amorphous Si3N4 with surface densities of 4.3 NH2 and 4.3 NH per nm², reaction N-H* + HBpin → N-B(pin)* + H2 (HBpin = pinacolborane), supercell area 1.16 nm², p_gas = 10 Pa by transition-state theory on optB88-vdW//r2SCAN+rVV10 (remark: not checked against measurements; its edge-sharing tetrahedra may be unusually reactive; one patch of a glass that a learned potential made; the slab has a lower form) -> E_a,des of the gaseous product at 250 °C (Arrhenius) 0.00 eV, log10 k_des (k_des in s⁻¹) for the gaseous product at 250 °C 12.3
amorphous TiO2 film surface with an areal OH density of 4.1/nm², reaction O-H* + HfCl4 → O-HfCl3* + HCl at a full inhibitor layer of 3-hexyne (bound by hexyne + H* → C6H11*; 2.7 per nm²), less one molecule per cell,, supercell area 1.46 nm², p_gas = 10 Pa by transition-state theory on optB88-vdW//r2SCAN+rVV10 (remark: not checked against measurements; one patch of a glass that a learned potential made; the separated products may be too high; with estimated vibrations) -> E_a,des of the gaseous product at 250 °C (Arrhenius) 0.56 eV, log10 k_des (k_des in s⁻¹) for the gaseous product at 250 °C 10.4
hydroxylated ZrO2(-111) in the monoclinic phase, with 4.5 bridging OH/nm², reaction [C4H10O3P]H* + MoO2Cl2 → [C4H10O3P]MoO2Cl* + HCl at a full inhibitor layer of butylphosphonic acid (bound by BuPO3H2 + OH* → PC4H10O3* + H2O; 4.5 per nm²), supercell area 1.33 nm², p_gas = 10 Pa by transition-state theory on HSE06-D3(BJ)//r2SCAN+rVV10 (remark: not checked against measurements; a chelated product may be lower; the reference layer relaxed to a lower form; the separated products may be too high; with estimated vibrations) -> E_a,des of the gaseous product at 400 °C (Arrhenius) 0.48 eV, log10 k_des (k_des in s⁻¹) for the gaseous product at 400 °C 11.4
bare Ru(0001) slab, reaction [C6H13S]* + Ru(tmm)(CO)3 → [C6H13S]Ru(tmm)(CO)2* + CO (Ru(tmm)(CO)3 = tricarbonyl(trimethylenemethane)ruthenium) at a full inhibitor layer of hexanethiol (bound by HexSH → C6H13S* + ½ H2; 5.7 per nm²), supercell area 1.57 nm², p_gas = 10 Pa by transition-state theory on r2SCAN+rVV10 (remark: not checked against measurements; a spectator ligand has slipped on or left its metal; with estimated vibrations) -> E_a,des of the gaseous product at 250 °C (Arrhenius) 1.55 eV, log10 of the frequency factor for desorption of the gaseous product in s⁻¹ at 250 °C 14.6, log10 k_des (k_des in s⁻¹) for the gaseous product at 250 °C -0.3
amorphous Ta2O5 film surface with an areal OH density of 4.7/nm², reaction O-H* + MoO2(acac)2 → O-MoO2(acac)* + Hacac (MoO2(acac)2 = bis(acetylacetonato)dioxomolybdenum), supercell area 1.27 nm², p_gas = 10 Pa by transition-state theory on ωB97M-V//r2SCAN+rVV10 (remark: not checked against measurements; one patch of a glass that a learned potential made; the slab has a lower form) -> E_a,des of the gaseous product at 250 °C (Arrhenius) 1.09 eV, log10 k_des (k_des in s⁻¹) for the gaseous product at 250 °C 8.1
dimerized Si(100)-(2×1) surface saturated with one Cl atom per dimer atom, reaction Cl* + aniline → NHPh* + HCl, supercell area 1.18 nm², p_gas = 10 Pa by transition-state theory on optB88-vdW//r2SCAN+rVV10 (remark: not checked against measurements) -> E_a,des of the gaseous product at 250 °C (Arrhenius) 0.17 eV, log10 k_des (k_des in s⁻¹) for the gaseous product at 250 °C 11.9
TiN(111) capped by 1 ML O in the next-layer N positions, with one in three O bearing H, reaction OH* + AcOH → OAc* + H2O (AcOH = acetic acid), supercell area 0.93 nm², p_gas = 10 Pa by transition-state theory on optB88-vdW//r2SCAN+rVV10 (remark: not checked against measurements) -> E_a,des of the gaseous product at 250 °C (Arrhenius) 0.68 eV, log10 k_des (k_des in s⁻¹) for the gaseous product at 250 °C 9.0
methylated amorphous SiO2 (a model of SiOCH), with 2.8 Si-CH3 and 1.4 OH per nm², reaction O-H* + MoCp2H2 → O-MoH2(C5H5)* + CpH (MoCp2H2 = bis(cyclopentadienyl)dihydridomolybdenum), 1.45 nm² cell, gas at 10 Pa by transition-state theory on rev-vdW-DF2//r2SCAN+rVV10 (remark: not checked against measurements; one patch of a glass that a learned potential made; the slab may have a lower form) -> E_a,des of the gaseous product at 250 °C (Arrhenius) 1.25 eV, log10 k_des (k_des in s⁻¹) for the gaseous product at 250 °C 7.1